First-principles data

Within PBE, the (1 0 0) face of tetragonal CsO2 (I4/mmm) (11.2 Å film) is found to have a workfunction of 3.7 eV.
Within PBE, a film with its surfaces parallel to the (0001) planes of Ge2Ta (about 9 Å thick, with As for the outermost Ge) is found to have a workfunction of 4.4 eV.
A film with its surfaces parallel to the (001) planes of Si2Sr (about 8 Å thick, with Ga for the outermost Si) was studied in PBEsol, where its workfunction equals 3.2 eV.
Within MS2, the (010) surface of Pb5SnSe6 (C2/m) (6.4 Å film) (remark: doubtful: the k-mesh, or the interpolation on it, may be too coarse) is found to have a workfunction of 3.9 eV.